Calculated properties

Within r2SCAN, FePd$_{9}$Cu$_{2}$ in P4/mmm is found to have a Fe 3d PDOS per atom integrated over occupied states of 6.3, a DOS-weighted average of E − E$_{F}$ over occupied Fe 3d states of -4.10 eV, a Pd 4d PDOS per atom integrated over occupied states of 9.3, a DOS-weighted average of E − E$_{F}$ over occupied Pd 4d states of -2.76 eV, a Cu 3d PDOS per atom integrated over occupied states of 9.8 and a DOS-weighted average of E − E$_{F}$ over occupied Cu 3d states of -2.11 eV.